| Crystal | Case | Method | Bader charge of the In atom [e] | Total Bader charge of the ligands [e] | Outward displacement of the In atom [Å] | Length of the In atom's shortest bond to the surface [Å] | Number of the In atom's remaining bonds to the surface |
|---|---|---|---|---|---|---|---|
| fluorinated bixbyite In2O3(111) with 3.4 F/nm² | top In atom (originally bonded to 3 O and 3 F) carrying 3 OH (the surface has 3 F fewer), periodic surface cell, 1.78 nm² in area | r2SCAN+rVV10 | 1.97 | -2.03 | 0.06 | 2.12 | 3 |